{"compound": "Sr3V2O8", "space_group": "R-3m", "system": "Rb substituting for Sr (6-fold site), 1 in 12", "method": "DFT-PBEsol", "M_tot per cell [μ_B]": 0.994, "largest local magnetic moment (spin contribution) [μ_B]": 0.057}
{"compound": "NbTe8Zr3", "space_group": "R-3m", "system": "substitutional Ta impurity at the Nb site, sublattice concentration 1/4", "method": "HSE06+D3(BJ)", "density of states within about 0.4 eV of the Fermi energy [states/eV per atom]": 0.339}
{"compound": "Cu3NaO12V4", "space_group": "Im-3", "system": "substitutional Cd impurity at the Cu site, sublattice concentration 1/6", "method": "DFT-r2SCAN", "average nearest-neighbor distance at the 4-coordinate dopant site [Å]": 2.189}
{"compound": "Fe5PdPt4(110) surface", "space_group": "P4/mmm", "system": "5.7 Å thick", "method": "DFT-r2SCAN", "calculated band gap Eg [eV]": 0.0}
{"compound": "As5Ga4In2Sb", "space_group": "Pm", "system": "substitutional Sn impurity at the Ga site (site 1 of 4), sublattice concentration 1/8", "method": "TM", "calculated energy gap between occupied and unoccupied states [eV]": 0.000}
{"compound": "CrN6Ti4V", "space_group": "C2/m", "method": "DFT-HSE06", "density of states within about 0.4 eV of the Fermi energy [states/eV per atom]": 0.276, "near-EF spin polarization [%]": -6.46, "largest local magnetic moment (spin contribution) [μ_B]": 2.524}
{"compound": "Br2CsFSn(010) surface", "space_group": "P21/m", "system": "8.7 Å thick", "method": "DFT-PBEsol", "remark": "doubtful: the cells may differ in a second way, such as a distortion that only some of them made, so their differences needn't come from the stated change", "IP [eV]": 5.5}
{"compound": "silicon ditelluride (SiTe2)", "system": "nanosheet", "method": "DFT-r2SCAN", "lattice constant a [Å]": 6.837, "length of lattice vector b [Å]": 8.872, "z_max − z_min of the atomic positions [Å]": 3.736}
{"compound": "scheelite-type yttrium vanadate(101) surface", "system": "9.1 Å thick", "method": "N12", "remark": "doubtful: it includes the strain energy of another functional's geometry", "γ_surf [J m⁻²]": 0.9}
{"compound": "O4TaTi", "space_group": "P21/c", "system": "neutral Ta on the Ti site, 36 atoms per supercell", "method": "DFT-r2SCAN", "average displacement of first-nearest-neighbor atoms away from the defect site [Å]": -0.061, "maximum host-atom displacement [Å]": 0.120}
{"compound": "Cu2SnP2", "space_group": "P-3m1", "method": "DFT-r2SCAN", "lattice constant a [Å]": 3.824, "unit cell dimension c [Å]": 6.611, "density ρ [g/cm3]": 6.103, "mean nearest-neighbor separation [Å]": 2.395, "shortest interatomic distance [Å]": 2.300}
{"compound": "MoPt3", "space_group": "I4/mmm", "method": "DFT-PBEsol", "density of states within about 0.4 eV of the Fermi energy [states/eV per atom]": 0.783}
{"compound": "CdZnSeTe", "space_group": "Cm", "method": "DFT-PBEsol", "volume per atom [Å³ per atom]": 28}
{"compound": "Te8VZr3", "space_group": "R-3m", "system": "nanosheet, thickness of 2 layers", "method": "PBEsol+DMFT", "maximum PM-phase persistent d-shell moment [μ_B]": 1.985, "largest equal-time local magnetic moment of any d shell [μ_B]": 2.520, "quasiparticle mass enhancement factor m*/mb": 2.777}
{"compound": "bismuth tetratitanate (Bi2Ti4O11)", "space_group": "P-1", "system": "substitutional P impurity at the O site (site 5 of 6), sublattice concentration 1/22", "method": "DFT-r2SCAN", "substitution energy E_sub [eV]": 7.1}
{"compound": "CdMg3O7Zn3", "space_group": "R3m", "system": "neutral missing Zn atom (site 3 of 3), 42 atoms per supercell", "method": "DFT-r2SCAN", "M_tot per cell [μ_B]": 2, "largest local magnetic moment (spin contribution) [μ_B]": 0.368}
{"compound": "Sb4Se3Te3", "space_group": "Cm", "system": "substitutional P impurity at the Te site (site 2 of 3), sublattice concentration 1/9", "method": "r2SCAN+D3(BJ)", "calculated largest spacing between adjacent energy levels near the Fermi level [eV]": 0.298, "calculated energy gap between occupied and unoccupied states [eV]": 0.000, "measured": "undoped Sb2Se1.5Te1.5 (alloy): optical gap 0.09 eV (optical properties)"}
{"compound": "AuNiPdTi(100) surface", "space_group": "I-4m2", "system": "9.6 Å thick", "method": "optB86b-vdW", "E_vac − EF [eV]": 4.7}
{"compound": "Sc6As3SeS2", "space_group": "C2/m", "system": "neutral Sc vacancy (next to 3 As, 2 S and 1 Se), 36-atom cell", "method": "DFT-PBEsol", "density of states within about 0.4 eV of the Fermi energy [states/eV per atom]": 0.310}
{"compound": "CoTi(010) surface", "space_group": "Pnma", "system": "8.1 Å thick", "method": "DFT-r2SCAN", "γ_surf [J m⁻²]": 2.5}
{"compound": "Al2NP(11-20) surface", "space_group": "R3m", "system": "8.7 Å thick", "method": "DFT-PBEsol", "calculated band gap Eg [eV]": 0.6}
{"compound": "Al2Ca3Ge4(110) surface", "space_group": "C2/m", "system": "11.5 Å thick", "method": "PET-OMAD-S (machine-learned potential)", "γ_surf [J m⁻²]": 0.8}
{"compound": "Co2SiZn(110) surface", "space_group": "Fm-3m", "system": "5.9 Å thick", "method": "vdW-DF-cx", "γ_surf [J m⁻²]": 2.3}
{"compound": "CaLa2O6Zr", "space_group": "P21/c", "method": "DFT-HSE06", "calculated largest spacing between adjacent energy levels near the Fermi level [eV]": 6.180, "calculated energy gap between occupied and unoccupied states [eV]": 6.180}